r²SCAN on HSE06 geometries gives In on Si's site next to interstitial Si in diamond cubic Si in Fd-3m (charge 0, spin 1/2, about Cs symmetry, nucleus: Si with 5 Si at 2.33 to 2.56 Å, 2.56 Å from the atom with the most spin, mean of 2 alike) (remark: probably depends on the cell's size) an atomic spin population (Voronoi partitioning) of 0.027 electrons.
detailed balance with unit sticking on rev-vdW-DF2 gives SiBr<sub>2</sub>* on the Si-terminated hexagonal MoSi<sub>2</sub>(10-11) surface (remark: this method missed its lab check on binding energies; some starts fell apart, so it may be short-lived) a log₁₀ of the desorption rate coefficient in s⁻¹ at 200 °C of -8.0, a log₁₀ of the desorption rate coefficient in s⁻¹ at 300 °C of -3.6 and a log₁₀ of the desorption rate coefficient in s⁻¹ at 400 °C of -0.6.
r²SCAN+rVV10 gives the clean TiN(100) surface after uptake of 2.8 F atoms/nm² (cell area 0.71 nm²) a work function of 4.46 eV and a change in work function from the unmodified surface of 1.66 eV.
PBE0-D3(BJ) predicts that the gas-phase reaction SiMe3(OMe) → SiHMe3 + HCHO (remark: not checked against measurements) has a reaction enthalpy at 298 K of 195.4 kJ mol⁻¹ and a reaction entropy ΔS<sub>r</sub> (298 K, 1 bar) of 145 J/(mol K).
ωB97M-V//ωB97X-D3(BJ) gives the gas-phase dissociation SiF2(OSiMe3) → SiF2 + OSiMe3 (remark: not checked against measurements) a bond dissociation energy at 0 K of 3.49 eV.
ωB97X-D3(BJ) (ωB97X-V for some structures) gives the gas-phase reaction Ru(C6H6) + C6H5OH → RuH(OC6H5)(C6H6) (second reactant: a molecular model of a phenolic hydroxyl; surface modeled: an oxidised carbon mask, or a resist) (remark: another of the model's groups binds in the highest saddle, which may lie too low) a ΔS<sub>act</sub> at 298 K and 1 bar (triplet PES, separated reactants as reference) of -166.8 J/(mol K) and a ΔZPE‡ relative to separated reactants (triplet path) of -13.6 kJ mol⁻¹.
CCSD(T)//PBE0-D3(BJ) predicts that the gas-phase reaction TeCl(OH) → TeCl + OH (remark: not checked against measurements; spin-orbit coupling is treated only roughly) has a bond-breaking enthalpy at 298 K of 264.1 kJ mol⁻¹.
r²SCAN-D4//ωB97X-D3(BJ) predicts that the gas-phase dissociation CH2ClI → CHClI + H (remark: not checked against measurements) has a bond dissociation energy at 0 K of 3.83 eV.